* the reaction cyclo[C(CH2CH3)CH2CH2CHCHCH]* → cyclo[C(CH2CH3)CH2CHCHCHCH]* + H* on Mo(321): optB88-vdW//rev-vdW-DF2 (remark: the same calculation in rev-vdW-DF2 missed its lab check) activation barrier from the adsorbed reactant 0.51 eV, energy of the transition state relative to the gas-phase reactant -2.33 eV
* elementary step AlHF* + * → AlH* + F* on Ru(0001): r2SCAN+rVV10//rev-vdW-DF2 (remark: the same calculation in rev-vdW-DF2 missed its lab check) activation barrier from the adsorbed reactant 2.08 eV